| Formula | Space group | System | Method | Remark | Result |
|---|---|---|---|---|---|
| Ho2V2O7 | Fd-3m | (110) surface | r2SCAN | - | E_vac − EF 3.88 eV |
| cubic Gd₂Ni₂O₇ | Fd3̄m, no. 227 | - | r2SCAN | - | incompressibility 201 GPa |
| NaHoTi2O6 | P21/m | - | r2SCAN | - | formation enthalpy -3.35 eV per atom |
| BaMnO2 | P3121 | (01-12) surface | PET-MAD, on structures that it relaxed and DFT didn't | on (01−12), next to Mn | H₂ dissociation barrier from the adsorbed state, with energies and relaxed structures from a machine-learned interatomic potential 0.01 eV; transition-state energy for H₂ dissociation (MLIP energies and geometries) -0.59 eV; E_ads(dissociated H₂, adjacent fragments, MLIP//MLIP) -0.90 eV |